Sr$_2$La$_2$MgMnO$_8$ (P4/mmm, #123) by r2SCAN+U => nearest-neighbour bond length d(Mg–O) 1.91 angstrom, nearest-neighbour bond length d(Mn–O) 1.91 angstrom, nearest-neighbour bond length d(Sr–O) 2.38 angstrom, nearest-neighbour bond length d(La–O) 2.58 angstrom